PBEsol predicts that Nb2W3Re3N12 in #189 (rich: N) has a surface energy γ of the lowest-energy face in its most stable termination at the nitrogen-rich limit of 1.08 J/m2 and a work function Φ for the most stable facet and termination at the N-rich limit of 7.41 eV. r2SCAN gives Cs3In(O2)3 in #155 a formation energy from the elements of -1.00 eV per atom.